{"formula": "bare Pt(111)", "case": "one impact of a neutral 14.3 eV Xe atom, incident at 45° from the normal, on a line that passes 1.53 Å from Pt at the top and 1.54 Å from Pt at the top, slab at 0 K, depths below the host's highest atom, negative above it", "xc": "r2SCAN molecular dynamics", "remark": "one trajectory, not a mean", "potential energy change at 86.7 fs [eV]": 4.57, "potential energy change at 90.3 fs [eV]": 4.46, "potential energy change at 128.8 fs [eV]": 3.91, "potential energy change at 184.9 fs [eV]": 3.46, "potential energy change at 239.8 fs [eV]": 3.60, "potential energy change at 276.5 fs [eV]": 2.78}
{"formula": "one-layer-thick 2D MoS2", "case": "one impact of a neutral 25 eV He atom, incident at 90° to the surface plane, undeflected path 1.44 Å from one S and 1.89 Å from a second, both in the topmost layer, target temperature 0 K, depth increasing inward from the highest host atom", "xc": "r2SCAN molecular dynamics", "remark": "one trajectory, not a mean", "potential energy change at 0.4 fs [eV]": 0.04, "potential energy change at 2.3 fs [eV]": 0.27, "potential energy change at 4.1 fs [eV]": 1.26, "potential energy change at 6.1 fs [eV]": 3.48, "potential energy change at 7.3 fs [eV]": 5.01, "potential energy change at 8.2 fs [eV]": 5.84}
{"formula": "fluorinated α-Al2O3(1-102), with 8.2 terminal F and 8.2 bridging F per nm²", "case": "recoil ejection of F from the surface, outward normal impulse on the fluorine atom, bound to 1 surface aluminum atom and recessed 0.01 Å from the highest atom, recoil energy 8.636 eV, one trajectory in a 1.22 nm² cell at 0 K", "xc": "r2SCAN molecular dynamics", "potential energy change at 6 fs [eV]": 1.94, "potential energy change at 13.19 fs [eV]": 4.05, "potential energy change at 20.64 fs [eV]": 5.33, "potential energy change at 32 fs [eV]": 6.18, "potential energy change at 46.33 fs [eV]": 6.89, "potential energy change at 63.42 fs [eV]": 7.50}
{"formula": "bare (100) face of W", "case": "one impact of a neutral 8 eV He atom, incidence ⊥ surface, top-layer W 1.18 Å off the incident axis, another W 1.37 Å off it at depth 1.5 Å, slab T = 0 K, depth from the top host atom (+ below, − above)", "xc": "r2SCAN molecular dynamics", "remark": "one trajectory, not a mean", "potential energy change at 0.7 fs [eV]": 0.03, "potential energy change at 4 fs [eV]": 0.12, "potential energy change at 7.3 fs [eV]": 0.33, "potential energy change at 10.8 fs [eV]": 1.00, "potential energy change at 14.6 fs [eV]": 3.69, "potential energy change at 19.1 fs [eV]": 3.36}